Simulation summary

With r2SCAN meta-GGA, we obtain for SrV₂O₄ (Pmmn, #59) an atomic volume of 13 Å3/atom.
Calculations on AuInS2 (P42/m) with HSE06+D3 yield a calculated direct gap Eg^dir of 4.03 eV, a calculated band gap in the presence of spin-orbit coupling of 3.60 eV, a crystal density of 5.85 g/cc and an energy relative to the most stable decomposition products of 126 meV per atom.
Calculations on CaBi₂MgCdI₂Br₁₀ (C2, #5) (gap: G0W0, wavelength: 589, thickness: 500) with an independent-particle absorption spectrum with spin-orbit coupling (r2SCAN, with G0W0's shift) yield a calculated absorption onset offset E_onset − Eg including SOC of 0.14 eV, a refractive index at 589 nm including spin-orbit coupling of 2.17 and a double refraction at a wavelength of 589 nm with spin-orbit effects included of 0.155.
With r2SCAN meta-GGA, we obtain for Ni₂CuZn₂Pb (P4/nmm, #129) an atomic volume of 15 Å3/atom.
With r2SCAN meta-GGA, we obtain for CaYNi₄ (F-43m, #216) a B0 of 115 GPa.
With r2SCAN+U, we obtain for CrTiTaO₆ (P4₂nm, #102) a shear modulus G of 114 GPa and an elastic modulus (E) of 295 GPa.
With r2SCAN+rVV10, we obtain for Rb3LiHf11Te24 (P-1) a B0 of 26 GPa.
Calculations on BiAlO₃ (Pmc2₁, #26) with r2SCAN, averaged at 300 K, over all directions yield an average effective mass of holes of 0.80 m_e.
With r2SCAN meta-GGA, we obtain for CsMgAlH₆ (Imma, #74) a ΔEf of -0.3 eV/atom.
With HSE06 hybrid DFT, we obtain for Na₁₈AuV₅Cl₃₆ (P2/m, #10) (remark: the magnetic order is undecided) a net magnetic moment μ of 0.2 μB/atom.
Calculations on CaTiN₂ (P4/nmm, #129) with r2SCAN meta-GGA yield a ΔEf of -1.6 eV/atom.
Calculations on Sr₂ZnO₂Se (R3m, #160) with DD-r2SCANH with spin-orbit coupling yield a DD-r2SCANH minimum direct gap minus fundamental gap of 0.00 eV.
Calculations on 1T-tantalum carbosulfide (P-3m1, #164) with r2SCAN meta-GGA yield a shear modulus G of 40 GPa and an elastic modulus (E) of 97 GPa.
Calculations on HfMo2O8 (P-31c) with HSE06 hybrid DFT yield a calculated direct gap Eg^dir of 4.76 eV and a calculated band gap in the presence of spin-orbit coupling of 4.60 eV.
Calculations on Cs₇InAs₈S₁₆ (P1, #1) with r2SCAN+rVV10 yield a ΔEf of -0.7 eV/atom.
Calculations on the (100) face of PdIn₁₄Ge₆S₂₈ (P1, #1) with r2SCAN meta-GGA yield a γ_surf of 0.4 J m⁻².